Simulation summary

| Compound | Space group | System | Functional | Remark | Work function φ [eV] |
|---|---|---|---|---|---|
| TiNb2Zn6 | P6/mmm | (10-10) surface, 6.3 Å film | WC | - | 4.5 |
| AuPb3 | I-42m | (100) surface, 9.0 Å film | DFT-PBEsol | - | 3.9 |
| tetragonal HfVAu$_{4}$ (101) | P4/mmm | 12.8 Å thin film | DFT-r2SCAN | - | 4.8 |
| Hf5Zn | P4/mmm | (110) surface, 8.9 Å film | DFT-HSE06 | - | 4.0 |
| orthorhombic NbReS$_{2}$Te$_{2}$ (110) | Imm2 | 10.2 Å thin film | DFT-r2SCAN | - | 4.7 |
| hexagonal Mg$_{3}$Y$_{3}$Cu$_{2}$Ga (10$\bar{1}$0) | P$\bar{6}$2m | 19.3 Å thin film | r2SCAN+D3(BJ)-ATM | - | 3.2 |
| monoclinic Ta$_{9}$Nb$_{2}$ (100) | C2/m | 7.7 Å thin film | DFT-r2SCAN | - | 3.9 |
| ordered Mg$_{0.2}$Cd$_{0.8}$O | - | thin film exposing the (001) face, roughly 9 Å in thickness, outermost Cd sites occupied by Hg | vdW-DF3-opt1 | doubtful | 5.3 |
| FeRh2Al3 | P4/mmm | (110) surface, 6.2 Å film | HISS | - | 4.8 |
| hexagonal Ti$_{3}$Ir$_{2}$In$_{3}$ (10$\bar{1}$0) | P$\bar{6}$2m | 6.3 Å thin film | DFT-r2SCAN | - | 4.3 |
| tetragonal SrAu$_{5}$Ga (100) | I$\bar{4}$m2 | 3.6 Å thin film | DFT (LDA) | - | 5.0 |
| Sc4AgZn5 | P4/mmm | (110) surface, 4.6 Å film | DFT-PBEsol | - | 3.9 |
| tetragonal Ta$_{4}$N$_{5}$ (100) | I4/m | 13.6 Å thin film | r2SCAN+SOC | - | 2.9 |
| orthorhombic LaSc$_{2}$Ga$_{4}$ (100) | Immm | 8.1 Å thin film | DFT-PBEsol | - | 3.8 |
| tetragonal Ir$_{4}$Co$_{5}$ (110) | I4/mmm | 11.0 Å thin film | DFT (LDA) | - | 4.9 |
| rhombohedral CaLa$_{2}$P (11$\bar{2}$0) | R$\bar{3}$m | 6.0 Å thin film | vdW-DF-C09 | - | 2.0 |